Simulation summary

Within r²SCAN+rVV10, the NbOI$_2$-type TaOF$_2$ monolayer (relaxed from a polar start) (remark: not checked against measurements; it has no polar well; another form is lower than the polar one) is found to have an out-of-plane distance Δz between the two surface atomic planes of 3.19 angstrom.